Computed values

With PET-MAD-S 1.6 (machine-learned potential), we obtain for Mg7Pt2Au2 (space group Imm2) a shear modulus (VRH average) of 28.40 GPa, a VRH Young's modulus of 75.27 GPa and a polycrystalline Poisson's ratio ν (Hill average) of 0.325. With DFT (r2SCAN), we obtain for CoNi3Cu2 (space group P3m1) a formation enthalpy of 0.0 eV atom⁻¹. With BLYP, we obtain for the MgMnAu2(110) surface (space group P4/mmm) (d_slab = 9.1 Å) a density of states within about 0.2 eV of the Fermi energy of 0.516 states/eV per atom, a degree of spin polarisation around EF of -31.91 % and a largest on-site spin moment of 4.064 μB. With PET-OMAD-S (machine-learned potential), we obtain for Al5P2AsSb2 (space group Imm2) a lowest optical phonon frequency at Γ (imaginary shown as negative) of 57.92 cm⁻¹.